GW (G₀W₀@PBE) gives orthorhombic silicon disulfide a computed minimum direct band gap of 4.862 eV.
DFT (PBEsol) gives rhombohedral Cs₄MnAs₂Cl₁₂ (R3̄m) an atomic volume of 29 Å^3/atom.
rev-vdW-DF2 gives Ge4SSe2Te (Pm) a formation energy of -0.2 eV atom⁻¹.
MACE-MPA-0 (machine-learned potential) predicts that rock-salt YSe (Fm-3m) (+1.2% biaxial strain in the (001) plane) (remark: without LO-TO splitting) has a maximum zone-center phonon frequency (no LO-TO splitting) of 173 cm⁻¹.
r2SCAN meta-GGA predicts that MoVSe4 (P-6m2) has a net magnetization of 0.2 μ_B/atom.
HSE06 hybrid DFT predicts that a two-dimensional structure of germanium selenide (GeSe) has a computed minimum direct band gap of 3.298 eV.
DFT (PBEsol) predicts that tetragonal MnFePd₃Ni₃ (P4mm) ((001)-plane biaxial strain: -0.5%) has a perpendicular strain ε⊥ along the (001) normal of 0.613 %.
DFT-LDA predicts that monoclinic Cr₅Te₈ (C2/m) ((001)-plane biaxial strain: -1%) has a lattice parameter a of 11.09 Å, a unit-cell parameter b of 7.642 Å, a lattice parameter c of 8.724 Å, a crystal density of 7.458 g/cm3, an average nearest-neighbor distance ⟨dNN⟩ of 2.627 Å and a shortest center-to-vertex distance in the Cr coordination polyhedron of 2.610 Å.
optB88-vdW predicts that trigonal MoSSe (P3̄m1) has an atomic volume of 20 Å^3/atom.
PBE+D3(BJ) gives monoclinic In₆Ga₂Te₃Se₅ (Pm) ((001)-plane biaxial strain: -2%) (remark: doubtful: the gap is so narrow that the bands may be inverted) a me* of 0.08 m_e.
r2SCAN meta-GGA gives cubic VNi₄ZnO₈ (F4̄3m) a net magnetization of 0.5 μ_B/atom.
vdW-DF-cx gives monoclinic WMo₃O₁₂ (Pm) (+1.5% axial strain along [100] at fixed cross-section) a computed band-gap energy of 1.6 eV.